monoclinic ZrO$_2$, vacancy–Mg defect pair (V$_{\mathrm{O}}$–Mg$_{\mathrm{Zr}}$), charge +1, spin 1/2, on the O site with 3 Zr at a mean 2.09 Å, about C1 symmetry, nucleus: Zr with 7 O at 2.05 to 2.31 Å, 2.31 Å from the atom with the most spin
functional: PBEsol on HSE06 geometries
remark: this charge is never the stable one
⁹¹Zr nuclear quadrupole coupling constant (NQCC): -29.7 MHz
spin density integrated over the atom's Voronoi cell: -0.009 electrons

ordered Hf$_{0.5}$Zr$_{0.5}$O$_2$ (#7), Sc–N defect pair (Sc$_{\mathrm{Hf}}$–N$_{\mathrm{O}}$), polar orthorhombic phase, Hf and Zr in alternate (001) planes, charge +1, spin 1/2, on the O site with 2 Hf and 1 Zr at a mean 2.11 Å, about C1 symmetry, nucleus: Zr with 6 O at 2.04 to 2.24 Å and 1 N at 2.21 Å, 2.21 Å from the atom with the most spin
functional: DD-PBE0 on HSE06 geometries
⁹¹Zr nuclear quadrupole coupling constant (NQCC): 25.6 MHz
spin density integrated over the atom's Voronoi cell: -0.009 electrons